Calculated properties

Within DFT (PBEsol), Cs2RbAsF6 (space group Fm-3m) is found to have a shear modulus (Hill average) of 11.72 GPa, a Young's modulus (Hill average) of 31.53 GPa, an elastic constant C11 of 71.51 GPa, an elastic constant C12 of 15.21 GPa and an elastic constant C44 of 5.91 GPa. La3Zn2Sn2 (space group Immm) was studied in MACE-MPA-0 (machine-learned potential), where its formation energy equals -0.64 eV per atom. Within DFT (r2SCAN), Nb7In (space group Cmmm) (at 3 GPa) is found to have a density of states within about 0.2 eV of the Fermi level of 0.757 states/eV per atom. Within DFT (LDA), MgBeZn2S4 (space group I-42m) is found to have a computed band gap of 2.76 eV. Within DFT (r2SCAN), ordered CdS0.5Te0.5 (space group R3m) (R3m ordered phase, 50% dissimilar pairs) is found to have an energy relative to the R3m order with 25% unlike pairs of 2.695 meV/atom. Within SG4, antiperovskite Li3SeH ((111) in-plane biaxial strain of +1%, no out-of-plane cell relaxation) is found to have an energy relative to the unstrained cell of 0.517 meV/atom and a mean in-plane stress, positive in tension of 1.071 GPa. Within PET-OMat-S (machine-learned potential), MnPd3Co3Pt (space group P4mm) (remark: without LO-TO splitting) is found to have a highest zone-center phonon of 235 cm⁻¹. Ni2AuCuIn8 (space group P422) (under +1.5% shear between [001] and [110]) was studied in DFT (LDA), where its density of states within about 0.4 eV of the Fermi level equals 0.428 states/eV per atom. Within DFT (r2SCAN), AuNiSn (space group P-62m) is found to have a volume of 16.9 Å³ per atom. Sn2BAs (space group Cmcm) was studied in DFT (r2SCAN), where its density of states within about 0.2 eV of the Fermi level equals 0.410 states/eV per atom. TaSn3SSe7 (space group P3m1) was studied in r²SCAN+D3(BJ), where its density of states within about 0.4 eV of the Fermi level equals 0.207 states/eV per atom, its shear modulus (Hill average) equals 22.04 GPa, its Young's modulus (Hill average) equals 54.78 GPa, its elastic constant C11 equals 122.3 GPa, its elastic constant C12 equals 33.87 GPa and its elastic constant C13 equals 11.35 GPa. Within hybrid DFT (HSE06), LiScRhSb (space group F-43m) is found to have a formation energy of -1.07 eV per atom. Within PET-OMAD-S (machine-learned potential), In7AsSb6 (space group I-4m2) is found to have a shear modulus (Hill average) of 20.63 GPa, a Young's modulus (Hill average) of 53.61 GPa, an elastic constant C11 of 75.68 GPa, an elastic constant C12 of 20.17 GPa, an elastic constant C13 of 36.53 GPa and an elastic constant C33 of 63.52 GPa. BaMoW2Se3 (space group P2_1/m) was studied in DFT (r2SCAN), where its formation energy equals -0.81 eV per atom. MoPd8 (space group I4/mmm) (+1.5% biaxial strain parallel to (001)) was studied in DFT (r2SCAN), where its energy relative to the unstrained cell equals 3.940 meV/atom and its mean in-plane stress, positive in tension equals 2.621 GPa. MgZn2SSe2 (space group Imm2) was studied in B3PW91, where its volume equals 23.1 Å³ per atom. TiSi2O6 (space group C2) (+3.6% uniaxial strain along [010], other dimensions held) was studied in DFT (r2SCAN), where its hole mass (harmonic mean over directions) equals 2.774 m_e. Within DFT (PBEsol), ordered Sn0.25Si0.75O2 (space group Immm) (uniaxial strain ε = -0.75% along [100]) is found to have a hole mass (harmonic mean over directions) of 1.329 m_e, an energy relative to the unstrained cell of 0.843 meV/atom and a uniaxial stress, positive in tension of -3.836 GPa. CuPd3Au2Sn8 (space group Pm) was studied in DFT (r2SCAN), where its volume equals 21.8 Å³ per atom. Within hybrid DFT (HSE06), Hf3V2C2N3 (space group R3m) (remark: doubtful: it includes the strain energy of another functional's geometry) is found to have a formation energy of -1.20 eV per atom. RhPd4Zn5 (space group P4/mmm) was studied in MACE-MPA-0 (machine-learned potential), where its bulk modulus equals 136 GPa. TaCoSi (space group R-3m) was studied in SevenNet-l3i5 (machine-learned potential) (remark: without LO-TO splitting), where its highest zone-center phonon equals 368 cm⁻¹. Within DFT (r2SCAN), Mn2RuAuSb2 (space group P-4m2) (+3% uniaxial deformation along [110], cell otherwise fixed) is found to have a density of states within about 0.2 eV of the Fermi level of 0.542 states/eV per atom, a spin polarisation near the Fermi level of 14.25 %, a largest spin moment on one atom of 4.106 μB, an energy relative to the unstrained cell of 7.043 meV/atom and a uniaxial stress, positive in tension of 3.639 GPa. Within WC, LaCeMn2Al6 (space group Fm-3m) is found to have a density of states within about 0.2 eV of the Fermi level of 1.254 states/eV per atom and a largest spin moment on one atom of 0.000 μB.